First-principles data

When the KBr(110)/Ta(110) interface is calculated with r2SCAN+rVV10 with HSE06 band edges, the Φ_Bn is 1.71 eV.